## Nb3W5 [Im-3m], (001) plane strained biaxially by -3.6%
PBEsol results
average DOS within approximately ±0.2 eV of the Fermi level: 0.447 states/eV per atom
strain energy per atom: 65.25 meV/atom
mean in-plane stress σ∥ (positive = tensile): -18.55 GPa

## VNi3Se4 [P-42m], +2% biaxial strain in the (001) plane, other dimensions held
optB88-vdW results
average DOS within approximately ±0.2 eV of the Fermi level: 1.063 states/eV per atom

## Ir3Pd [Pmmn], at the lattice parameters of Co3Pd
HSEsol results
average DOS within approximately ±0.2 eV of the Fermi level: 0.992 states/eV per atom

## NiPt3 [P4/nmm]
MS2 results
average DOS within approximately ±0.2 eV of the Fermi level: 1.253 states/eV per atom
near-EF spin polarization: -6.88 %
largest local magnetic moment (spin contribution): 0.835 μ_B

## Ti2WFe3 [P4/mmm]
PBEsol results
average DOS within approximately ±0.2 eV of the Fermi level: 0.649 states/eV per atom
near-EF spin polarization: 47.22 %
Hill shear modulus: 86.26 GPa
modulus of elasticity (Hill average): 228.4 GPa
second-order elastic constant C11: 328.0 GPa
second-order elastic constant C12: 115.2 GPa

## Sc2InTe [P63/mmc], at the lattice parameters of Sc2InSe
SG4 results
average DOS within approximately ±0.2 eV of the Fermi level: 0.586 states/eV per atom

## PdCuSb4 [P4/mmm]
r²SCAN+rVV10 results
average DOS within approximately ±0.2 eV of the Fermi level: 0.417 states/eV per atom

## Sn3Si [I-42d]
HSE06 results
remark: doubtful: the k-mesh, or the interpolation on it, may be too coarse
average DOS within approximately ±0.2 eV of the Fermi level: 0.395 states/eV per atom

## Ru7Al [P-6m2]
r²SCAN+rVV10 results
average DOS within approximately ±0.2 eV of the Fermi level: 0.759 states/eV per atom

## MoCr5AlGa [Pmm2], (001) plane strained biaxially by +1.2%
GAM results
average DOS within approximately ±0.2 eV of the Fermi level: 0.687 states/eV per atom

## MnP-type zirconium monotelluride, +1.5% shear, axes [010] and [001]
SCAN results
average DOS within approximately ±0.2 eV of the Fermi level: 0.395 states/eV per atom

## Ni5CuIn2 [R-3m]
r2SCAN results
average DOS within approximately ±0.2 eV of the Fermi level: 0.659 states/eV per atom